Simulation summary

According to RPBE, Al3InN4 in P3m1 (remark: doubtful: the cell and its end members may not have kept one structure) has a ΔH_mix relative to AlN (P63mc) and InN (P63mc) of 95.68 meV atom⁻¹.
According to DFT-PBEsol, ordered Al₀.₅In₀.₅N in P3m1, #156 (remark: doubtful: it includes the strain energy of another functional's geometry) has a ΔH_mix relative to AlN (P63mc) and InN (P63mc) of 113.7 meV atom⁻¹.
At the DFT-PBE level, In₂AlN₃ in Cmc2₁, #36 (remark: doubtful: it includes the strain energy of another functional's geometry) shows a ΔH_mix relative to AlN (P63mc) and InN (P63mc) of 15.46 meV atom⁻¹.